DFT results

## La3Pd4Ge4 [Immm], (105) surface
r2SCAN results
surface formation energy: 1.11 J/m2